Calculated properties

DFT (r2SCAN) predicts that Ga0.47Zn0.29In0.24O1.35 glass (remark: a learned potential made the glass) has a low-frequency dielectric constant of 13.3.
DFT (r2SCAN) predicts that amorphous In72Ga15Hf13 oxide (remark: a learned potential made the glass) has a low-frequency dielectric constant of 16.9.
DFT (r2SCAN) predicts that Hf0.51Al0.23Sc0.18Zr0.08O1.795 glass (remark: a learned potential made the glass) has a low-frequency dielectric constant of 16.9.
DFT (r2SCAN) gives amorphous La47Pb25Te28 oxide (remark: a learned potential made the glass) a low-frequency dielectric constant of 17.8.
DFT (r2SCAN) predicts that Al0.68Hf0.19Ti0.13O1.66 glass (remark: a learned potential made the glass) has a low-frequency dielectric constant of 12.9.
DFT (r2SCAN) gives Y0.55Zr0.18Nb0.15Ti0.12O1.8 glass (remark: a learned potential made the glass) a low-frequency dielectric constant of 21.9.
DFT (r2SCAN) predicts that amorphous Ga23La22Te55 oxide (remark: a learned potential made the glass) has a low-frequency dielectric constant of 16.9.
DFT (r2SCAN) gives Si0.45Al0.37La0.18O1.725 glass (remark: a learned potential made the glass) a low-frequency dielectric constant of 8.97.